Computed values

Within HSE, an O atom in an interstitial position near the boundary between monoclinic ZrO2(001) and amorphous SiO2 (2.4 Å into the monoclinic ZrO2 from interface 1, bonded to 1 O at charge +2, bonded to 1 Si + 1 Zr at charge -2) (remark: one site in one model; a metastable level; the defect moves or rebonds away from this site; this method missed its lab check) is found to have a 0/-1 CTL referenced to the VBM of amorphous SiO2 of 3.03 eV, an E_CBM(a-SiO2) − ε(0/-1) of 4.45 eV, a trap energy above the monoclinic ZrO2 valence band, -1/-2 transition of 2.00 eV, a (-1/-2) trap depth below the conduction band of monoclinic ZrO2 (EC − ET) of 3.20 eV, a -1/-2 CTL referenced to the VBM of amorphous SiO2 of 2.54 eV and an E_CBM(a-SiO2) − ε(-1/-2) of 4.93 eV. Within rev-vdW-DF2, Si2Cl6* scission to SiCl2SiCl3* + Cl* on Si-terminated PtSi (011) (axis convention b < a < c) precovered by 15.8 Si nm⁻² (surface cell area 1.58 nm²) (remark: this method missed its lab check on clean surfaces' barriers; the search may have missed a lower arrangement of the layer; DFT didn't follow the whole path; it binds differently on the clean surface) is found to have a transition-state destabilisation relative to the clean surface, both energies referenced to the gas (positive = less stable) of -0.03 eV. one vanadium atom on free-standing monolayer 1H-TaS2 with oxygen in place of one sulfur of the upper face was studied in rev-vdW-DF2 (remark: the same calculation in r2SCAN+rVV10 missed its lab check), where its E_sheet + E_free atom − E_sheet+atom at the most stable site equals 5.72 eV, its energy of the transition state for crossing the sheet, with the free atom as zero equals -3.01 eV, its energy at the most stable site relative to bulk V equals -0.15 eV, its transition-state energy of through-layer migration, bulk vanadium as reference equals 2.56 eV, its energy relative to an adatom on the pristine sheet at its deepest site equals -0.25 eV and its energy relative to an adatom on the pristine sheet at the transition state for passing through equals 2.46 eV. Within r2SCAN+rVV10, a shorted capacitor of polar (Pca21) Hf0.5Zr0.5O2 (001) on Ti-ended TiN(111) and under Mo(110) (8 cation planes thick, ordered alloy, rock-salt TiN and bcc Mo strained to fit the film, abrupt single-domain model, polarization counted from cubic fluorite, polarized toward the top interface, planes counted from the interface that the polarization points away from) (remark: not checked against measurements) is found to have an average Bader charge of the cations in cation plane 1 of 2.23 e, an average Bader charge of the cations in cation plane 2 of 2.66 e, an average Bader charge of the cations in cation plane 3 of 2.67 e, an average Bader charge of the cations in cation plane 4 of 2.67 e, an average Bader charge of the cations in cation plane 5 of 2.67 e and an average Bader charge of the cations in cation plane 6 of 2.67 e. Within HSE06 at r2SCAN's lattice, a defect pair of a P-for-C substitution and a Mg-for-Si substitution in 4H-silicon carbide (4H structure, net charge +2, C3v-symmetric geometry) (remark: the ground state's spin is unsure) is found to have an average distance between the defect Mg atom and 3 neighboring C atoms of 2.094 Å. Within r2SCAN+rVV10//rev-vdW-DF2, SiH2I2 adsorbed on Ni/Si-terminated NiSi(111) precovered with 7.8 Ni per nm² (1.16 nm² cell) (remark: the same calculation in rev-vdW-DF2 missed its lab check on clean surfaces; the surface itself rearranges; an adsorbate has partly split; an adsorbed state may be short-lived; it may split as it lands) is found to have a ΔE_ads (negative for stable adsorption) of -4.22 eV. A C atom (bonded to 3 H and N; one of 3 alike) of intact adsorbed NMe3 on fluorinated (-111) surface of monoclinic HfO2 with 18.3 F atoms per nm² (surface coverage 0.76 nm⁻²) was studied in r2SCAN ΔSCF on r2SCAN+rVV10 geometries (remark: its lab check passed, but had no case like this; the surface is metastable, as it has a lower form; a bond of the surface opens), where its C 1s BE (vs. E_vac of the adsorbate-free surface, one-point calibration to experiment) equals 292.05 eV. An ordered monolayer of the carboxylic acid C12H25NO2 (R-COOH → RCOO* + ½ H2, R = 11-aminoundecyl) on pristine Ni(111) (3.85 molecules/nm², 1 per cell) was studied in BEEF-vdW on rev-vdW-DF2 geometries (remark: not checked against measurements), where its energy change per molecule on reaction of the gas with the uncoated surface (negative if energy is released) equals -1.41 eV and its bare-surface work function Φ0 equals 5.28 eV. Within r2SCAN ΔSCF on r2SCAN+rVV10 geometries, a surface O atom (bonded to H and Ga, and to Ga of the adsorbate; 0.3 Å below the adsorbate-free surface's top heavy atom) beside the adsorbed product of the step O-H* + GaEt3 → O-GaEt2* + C2H6 on hydroxyl-terminated beta-Ga2O3 (010) surface carrying 5.8 OH/nm² at terminal sites and 5.8 OH/nm² at bridging sites (surface coverage 0.73 nm⁻²) (remark: its lab check passed, but had no case like this; the product may have lower forms) is found to have an O 1s BE (vs. E_vac of the adsorbate-free surface, one-point calibration to experiment) of 537.41 eV, a binding energy offset of the oxygen 1s photoemission peak from the substrate's own peak of 1.67 eV, an initial-state contribution to the O 1s core-level shift relative to the substrate peak of 0.81 eV and an O 1s XPS shift due to final-state effects, measured from the substrate's own peak of 0.86 eV. Within r2SCAN with a full core hole, an O atom (neighbours Ga at 1.95 Å (which has 5 O), Zn at 2.02 Å (5 O), Zn at 2.04 Å (4 O), In at 2.25 Å (5 O)) in InGaZnO4 (amorphous, quench rate = 270 K/ps) (quenched sample no. 5, free of defects, convolved with a 1 eV broadening function, energies calibrated on the observed peak of ZnO) (remark: not checked against measurements; a learned potential made the glass) is found to have a cross section at the 1st of 3 maxima in the O K-edge NEXAFS spectrum of 1.01 Mb, an O K-edge XAS peak cross-section (peak 2 of 3) of 0.73 Mb and an O K-edge XAS peak height (absolute cross section, 3rd of 3 peaks) of 0.64 Mb. Within HSE06-D3(BJ)//r2SCAN+rVV10, a neutral Ca atom on Ga's site in GaN(0001) surface with hydrogen adatoms (fractional H surface coverage 0.75, slab supercell with 1.05 nm² surface area per side) (remark: r2SCAN+rVV10 missed its lab check; includes a rearrangement of the surface; its electronic state is in doubt; may include the trapping of the dopant's carrier; other bonds change too; the polar slab has an unscreened field) is found to have a ΔE_seg, 5th atomic layer → covered outermost-layer site (< 0 if favourable) of -2.36 eV. the initially bare β-Si3N4(10-10) surface at an adsorbed H coverage of 13.6 nm⁻² (1.32 nm² surface cell) was studied in r2SCAN+rVV10 (remark: a rebuilt layer, which a real surface needn't reach; from a provisional projection), where its initial mean ICOHP of intact N–Si backbonds, surface N later bonded to 1 added H equals -10.08 eV and its final-state average ICOHP of the unbroken back bonds to Si of surface N atoms having 1 added H neighbours equals -8.38 eV. A Zn atom (bonded to 4 O; 3.85 Å from the defect) at an O vacancy holding two H (charge +2; as one H on metal and a hydroxyl; the missing O was bonded to 2 Ga and 1 Zn; nearest metals Ga at 1.8 Å, Ga at 1.9 Å, Zn at 2.6 Å, Zn at 3.2 Å and Ga at 3.4 Å) in amorphous In-Ga-Zn oxide (In:Ga:Zn = 1:3:6) was studied in HSE06 on r2SCAN geometries (remark: such values missed their lab check; a learned potential made the glass), where its ⁶⁷Zn quadrupole coupling C_Q (eQV_zz/h) equals 16.4 MHz. Within r2SCAN+rVV10, a free-standing (111) slab of monoclinic (P21/c) ZrO2 with 6 cation layers (bare, doped with 2 N for O and 1 O vacancy per 49 Å² cell, dopants in the middle layers) (remark: not checked against measurements) is found to have a mean Δ bond vector, doped vs undoped, cation layer 1 from the surface, symmetrized over both faces of 0.04 Å, a mean Δ bond vector, doped vs undoped, cation layer 2 from the surface, symmetrized over both faces of 0.07 Å and a mean Δ bond vector, doped vs undoped, cation layer 3 from the surface, symmetrized over both faces of 0.27 Å. An In atom (bonded to 7 O; 2.40 Å from the defect) at interstitial H (charge +1; as a hydroxyl; nearest metals In at 2.4 Å, In at 2.4 Å, In at 2.5 Å, In at 2.7 Å and In at 3.5 Å) in a-In2O3 was studied in HSE06 on r2SCAN geometries (remark: such values missed their lab check, which had only other elements; a learned potential made the glass; the structure isn't a minimum in HSE06), where its nuclear quadrupole interaction constant C_Q(¹¹⁵In) equals -134 MHz. Within PBEsol on rescaled r2SCAN geometries, H interstitial migration in hexagonal tantalum disilicide in P6222 (remark: not checked against measurements) is found to have a classical migration barrier in the [001] direction (no zero-point correction) of 0.47 eV and an activation energy for migration parallel to [001] including r2SCAN zero-point energy of 0.47 eV.